First-principles data

Mg impurity at the Σ9 (114)[1-10] symmetric tilt grain boundary in face-centered cubic Cu, one solute atom per 1.08 nm²
functional: DFT (r2SCAN)
remark: this method missed its lab check
segregation energy at the most stable site, relative to a substitutional site in bulk Cu (negative = favorable segregation): -0.50 eV